DFT results

Task: estimate the one-shot HSE06 on r2SCAN+rVV10 orbitals and geometries result for a free-standing (100) film of 8 cation layers cut from tetragonal (P42/nmc) ZrO2 (indexed on a 3.6 × 3.6 × 5.2 Å cell, with 1 NH3 taken up on each face per 37 Å² cell) (remark: not checked against measurements; it may have no barrier to the lower form; sensitive to the arrangement of H; only metastable; the k-mesh can miss a band edge).
Answer: ionization potential (IP) at the face with the higher vacuum level 6.75 eV, ionisation energy on the lower-vacuum-level side 5.80 eV, electron affinity (EA) at the higher-vacuum-level face 2.20 eV, lower-vacuum-level-side electron affinity 1.26 eV and computed electronic band gap (counting any surface states) 4.55 eV

Q: What does optB88-vdW//rev-vdW-DF2 give for the dissociation step *CNC(CH₂)NC → *CNCNC + *CH₂ on the (111) facet of Ni (remark: the same calculation in rev-vdW-DF2 missed its lab check)?
A: The activation energy from the adsorbed reactant is 2.00 eV.